DFT results

[PBE+D3] In₄Al₃GaO₁₂ in R3 (remark: doubtful: it includes the strain energy of another functional's geometry): ΔH_mix relative to InAlO₃ (R3c) and InGaO₃ (R3c) = 3.998 meV/atom